Computed values

Within PBEsol, the (010) surface of Ti2NbCN2 (Imm2) (8.6 Å film) (remark: doubtful) is found to have a density of states within about 0.2 eV of the Fermi level of 0.474 states/eV per atom.
Within SCAN, Cs3RbAs4O8 (Pm) (remark: doubtful: it includes the strain energy of another functional's geometry) is found to have an energy of mixing from RbAsO2 and CsAsO2 in the Pbcm structure of 4.290 meV/atom.
Within PBE, Ga replacing Si (GaSi) in α-cristobalite SiO2 (P41212) (Ga doping level: 25%) is found to have a largest spin moment on one atom of 0.151 μB.
Within PBEsol, the (10-10) surface of NiPt (R-3m) (t_film = 6.2 Å) is found to have a mean distance to the nearest neighbour of 2.501 Å, a distance between the film's outermost nuclei of 5.216 Å and a shortest distance between two atoms of 2.422 Å.
A sheet of NiClI (R3m) (1 layer) was studied in rev-vdW-DF2, where its net magnetic moment equals 0.66 μB/atom.
CoNiCuAl3 (Amm2) was studied in EAM (force field), where its lowest optical phonon at the zone centre (negative if imaginary) equals -40.99 cm⁻¹.
A sheet of Ge5SiAsP5 (Cm) (3 layers) was studied in PBE+D3(BJ), where its cleavage energy equals 0.52 J/m2.
Within PBEsol, the (001) surface of NiWO4 (P2/c) (t_film = 9.8 Å) is found to have a surface energy of 1.35 J/m2.